Task: estimate the DFT-r2SCAN result for Hf3P2 (#62) (r2SCAN-relaxed structure, b < c < a).
Answer: areal ballistic conductance for transport normal to the (001) plane 0.267 ×10¹⁵ S/m², areal ballistic conductance for transport normal to the (100) plane 0.255 ×10¹⁵ S/m², areal ballistic conductance for transport normal to the (010) plane 0.235 ×10¹⁵ S/m², areal ballistic conductance for transport normal to the (110) plane 0.240 ×10¹⁵ S/m², areal ballistic conductance for transport normal to the (101) plane 0.268 ×10¹⁵ S/m² and areal ballistic conductance for transport normal to the (011) plane 0.243 ×10¹⁵ S/m²

Q: What does r2SCAN-D4//ωB97X-D3(BJ) give for the gas-phase dissociative ionization e⁻ + RuHCl → RuH⁺ + Cl + 2 e⁻ (remark: not checked against measurements; a ground state's spin is unsure)?
A: The thermochemical threshold Eth(0 K) is 11.96 eV.

Task: estimate the ωB97X-D3(BJ) result for the reactant complex of the gas-phase reaction Si(CH3)3(N(CH3)2) + Si(NH2)(OSiH3)3 → Si(CH3)3(NHSi(OSiH3)3) + HN(CH3)2 (singlet; second reactant: a molecular model of an amino group on oxide; surface modeled: silicon oxynitride).
Answer: entropy minus the summed entropies of the isolated reactants, all at 1 bar and 298 K -202.5 J/(mol K) and net Hirshfeld charge on the first reactant moiety 0.08 e

Q: What does PBE0-D3(BJ)/SMD//B3LYP-D4 with 12 explicit outer waters give for the aqueous equilibrium [Ga(C3H3O4)(H2O)5]²⁺ ⇌ [Ga(C3H2O4)(H2O)4]⁺ + H2O + H⁺ (ligand, in any protonation state: malonate) (remark: the same calculation in ωB97M-V/SMD missed its lab check; the method's mean absolute error on like measurements is 2.2 log units)?
A: The acid dissociation exponent at 25 °C is -4.5.